DFT results

Compound, Symmetry, Case, Functional, Substitution energy [eV]
HfRhAs, Pnma, "As-site Si, substitution level 1/8", PBEsol, -0.41